DFT results

Mg₂Ge₃O₈ [P6₃mc, No. 186], (112̄0) surface by r2SCAN+U -> γ_surf 1.24 J/m^2
NbO(AsO₄) [P4/n, No. 85], temperature: 300 by Boltzmann equation in the hybrid HSE06 -> direction-averaged lattice thermal conductivity κ_lat at 300 K from the HSE06 phonon BTE 8.02 W m-1 K-1, κL along the lowest-κ direction at 300 K (HSE06, BTE) 4.45 W m-1 K-1, highest-to-lowest directional ratio of lattice thermal conductivity κl at 300 K obtained by solving the BTE with HSE06 2.20, HSE06 mean relative line width of the phonon modes at 300 K from the Peierls-Boltzmann equation 1.50 %, wave-like tunneling fraction of κL at 300 K from the Boltzmann transport equation with HSE06 4.00 %
PtGeTe [P2₁3, No. 198] by strained cells' stresses (r2SCAN) -> P-wave modulus M as provided to AMSET 220 GPa
HfSe₅ [Cmcm, No. 63] by Boltzmann equation in the hybrid HSE06+D3 (remark: without scattering by electrons, k-mesh untested) -> highest-to-lowest directional ratio of lattice thermal conductivity κl at 300 K obtained by solving the BTE with HSE06 6.85, κL along the lowest-κ direction at 300 K (HSE06, BTE) 0.97 W m-1 K-1, direction-averaged lattice thermal conductivity κ_lat at 300 K from the HSE06 phonon BTE 3.43 W m-1 K-1, directionally averaged HSE06 κL at 300 K with 50 nm grains 2.4 W m-1 K-1
ordered Ta₂.₅Nb₂.₅Mo [C2/m, No. 12] by r²SCAN -> compression modulus 200 GPa
Hf₃NiN [Cmcm, No. 63] by the bands' velocities (r2SCAN, with PBEsol's spin-orbit correction) -> r²SCAN intraband plasma frequency with spin-orbit coupling correction, if any 3.19 eV
Y₄Ir₇Ge₆ [Im3̄m, No. 229], (1 0 0) surface by r²SCAN -> γ_surf 1.91 J/m^2
YAlGe [Cmcm, No. 63], (1 1 0) surface by r²SCAN -> γ_surf 1.21 J/m^2
Y₂SnSb [Cmcm, No. 63] by r2SCAN+rVV10, from the optical spectrum -> ħω_p (Drude) 2.63 eV
Mo₂SiO₈ [P2/c, No. 13], (0 1 2) surface by r²SCAN -> E_vac − E_VBM 8.17 eV
Pd3Zn4 [Immm] by r²SCAN -> λep⟨(ħω)²⟩ 56.1 meV², r2SCAN logarithmically averaged phonon energy ħω_log, with the spin-orbit coupling correction if any 11.9 meV
Na₄Fe(P₃O₉)₂·2H₂O [P1̄, No. 2] by r2SCAN+U (remark: without scattering by spins) -> r2SCAN+U phonon thermal conductivity in the a direction at 300 K from Boltzmann transport theory 1.17 W m-1 K-1, lattice thermal conductivity along the b axis at 300 K (BTE, r2SCAN+U) 0.91 W m-1 K-1, κph ∥ c (300 K, BTE, r2SCAN with Hubbard U) 1.09 W m-1 K-1, maximum directional κL at 300 K from the r2SCAN+U phonon Boltzmann transport equation 1.18 W m-1 K-1, average lattice thermal conductivity of the isotopically pure crystal at 300 K (BTE, r2SCAN+U) 1.05 W m-1 K-1
CuBe₂GaTe₄ [I4̄, No. 82], temperature: 300 by r2SCAN+rVV10 -> r2SCAN BTE lattice thermal conductivity along c at 300 K 18.01 W m-1 K-1
NaAlSe₂ [I4/mcm, No. 140] by r²SCAN -> calculated electronic band gap 3.01 eV
Ag₂CrO₄ [Pnma, No. 62], (0 0 1) surface, NM calculation by r2SCAN+rVV10 -> γ_surf 0.55 J/m^2
CaAcHg₂ [Fm3̄m, No. 225] by r2SCAN+rVV10 -> compression modulus 50 GPa
PbNiF6 [R-3] by r²SCAN -> net spin moment 0.00 μ_B/atom
Bi₄Sb₃Te [P3̄m1, No. 164] by r2SCAN+rVV10 -> net spin moment 0.00 μ_B/atom
RaGa4O7 [Pnma] by r²SCAN -> formation energy from the elements -2.27 eV/atom
PrMg5Hg2 [Immm] by r²SCAN -> atomic volume 23.9 A^3/atom
HfReSi [P6̄2m, No. 189] by Ziman's formula (on r2SCAN's electron-phonon coupling, with PBEsol's spin-orbit correction) -> phonon-limited TCR at 300 K (r2SCAN, including any SOC correction) 0.384 % per K
Sb2Se3 [Pnma] by r2SCAN with independent particles and HSE06's gap, where absorption reaches 1 per μm -> photon energy at which the absorption coefficient reaches 1 μm⁻¹ 1.41 eV
monoclinic CoAs₂, (0 0 1) surface, NM calculation by r²SCAN -> γ_surf 1.16 J/m^2
CaPd₄P₂ [P4₂/mnm, No. 136] by r²SCAN -> shear modulus G 39 GPa, Young's modulus of elasticity 107 GPa